C2H18N8O8P2 (P-1), electrons; HSE06 + SOC; peak τ-scaled power factor σS²/τ at 300 K 4.0 ×10¹⁰ W/(m K² s); peak τ-scaled power factor σS²/τ at 600 K 10 ×10¹⁰ W/(m K² s); peak τ-scaled power factor σS²/τ at 900 K 14 ×10¹⁰ W/(m K² s)
BaSrTe2 (R-3m), holes; r2SCAN + SOC; peak τ-scaled power factor σS²/τ at 300 K 5.9 ×10¹⁰ W/(m K² s); peak τ-scaled power factor σS²/τ at 600 K 16 ×10¹⁰ W/(m K² s); peak τ-scaled power factor σS²/τ at 900 K 30 ×10¹⁰ W/(m K² s)
NaHg2O2I (P6_222), electrons; HSE06 + SOC; peak τ-scaled power factor σS²/τ at 300 K 3.0 ×10¹⁰ W/(m K² s); peak τ-scaled power factor σS²/τ at 600 K 8.5 ×10¹⁰ W/(m K² s); peak τ-scaled power factor σS²/τ at 900 K 15 ×10¹⁰ W/(m K² s)
Zn3BeS4 (R3m), holes; r2SCAN + SOC; peak τ-scaled power factor σS²/τ at 300 K 8.4 ×10¹⁰ W/(m K² s); peak τ-scaled power factor σS²/τ at 600 K 21 ×10¹⁰ W/(m K² s); peak τ-scaled power factor σS²/τ at 900 K 42 ×10¹⁰ W/(m K² s)